Computed values

Formula  Symmetry  Theory  Energy of formation [eV per atom]
Ga3FeZr2  P63/mmc, #194  r2SCAN meta-GGA  -0.52
Cu4Ni2La  I4/mmm, #139  r2SCAN meta-GGA  -0.08
K2PuF6  Immm  r2SCAN meta-GGA  -3.60
ErTb2K3S6  C2/m, #12  r2SCAN+rVV10  -2.20
B2 CdSc  Pm-3m, #221  r2SCAN meta-GGA  -0.33
SbSe2  R-3m, #166  r2SCAN+rVV10  -0.18
BaGeSi  P-6m2, #187  r2SCAN meta-GGA  -0.44
NiMg30BaO32  P4/mmm, #123  r2SCAN+U  -2.90